Computed values

At the QSGW level, antiperovskite Ca3SnO shows a calculated band gap of 0.79 eV.